Calculated properties

Sr3ZrTiRuO9 [P3m1], -1.6% uniaxial strain along [0001]; MACE-MPA-0 (machine-learned potential); volume 13.1 Å³ per atom
Sn3SiO8 [Pmmm], under biaxial strain of -1% in the (010) plane; DFT-PBE; longest distance from Si to its first shell of neighbours 1.930 Å; strain normal to the (010) plane 0.422 %
rubidium hexafluorophosphate [R-3]; SevenNet-l3i5 (machine-learned potential); lowest optical phonon at the zone centre (negative if imaginary) 28.57 cm⁻¹
rock-salt lead monoselenide; LAK; calculated band gap 1.18 eV [measured: band gap = 0.26 eV (NaCl type, at L)]
Sn4SSe3 [Pm]; rev-vdW-DF2; volume 26.6 Å³ per atom
In2AlBi3 [P3m1]; DFT-PBE; shear modulus (Hill average) 15.54 GPa; Young's modulus (Hill average) 40.40 GPa; elastic constant C11 56.51 GPa; elastic constant C12 24.03 GPa; elastic constant C13 20.14 GPa; elastic constant C33 61.38 GPa
GaAl2P3 [P3m1], -1.5% biaxial strain in the (11-20) plane; DFT-PBEsol; mean electron effective mass 0.33 electron masses
Ca2MgZnN2I2 [Cmm2], lattice fixed to that of Ca2MgCdN2I2; DFT-PBEsol; mean distance to the nearest neighbour 2.309 Å; mean distance from the Zn site to its 2 nearest neighbours 1.933 Å
gamma-caesium tin bromide; DFT-PBEsol; hole mass (harmonic mean over directions) 1.098 m_e
Ga2AlP3 [I-4m2], under biaxial strain of -1.6% in the (001) plane; GFN1-xTB (tight binding); lowest optical phonon at the zone centre (negative if imaginary) 86.16 cm⁻¹
TiSi2O6 [C222], at 6 GPa; PET-OMAD-S (machine-learned potential); volume 14.9 Å³ per atom
CuAu2In3 [P3m1]; PET-OMat-S (machine-learned potential) (remark: doubtful: it relaxed to a cell whose proportions differ from the given one's by over 8%); volume 22.5 Å³ per atom
rutile (titanium(IV) oxide); DFT-PBE; calculated band gap 1.86 eV [measured: band gap = 3.03 eV (rutile, bulk)]
CuAgAl2Se4 [I-4], under biaxial strain of -1% in the (001) plane; PBEsol+D3(BJ); calculated band gap 0.91 eV
SnGe2Te3 [P4/mmm], under 4 GPa; DFT-PBE; volume 27.4 Å³ per atom
α-quartz silicon(IV) oxide, under biaxial strain of -1.2% in the (0001) plane; non-SCC DFTB (tight binding); energy relative to the unstrained cell 0.847 meV/atom; mean in-plane stress, positive in tension -0.952 GPa